Calculated properties

Nb₄CN₃ (space group Pm3̄m) was studied in DFT (PBEsol) (remark: doubtful: the cell and its end members may not have kept one structure), where its energy of mixing from NbC and NbN in the Fm-3m structure equals -0.990 meV/atom.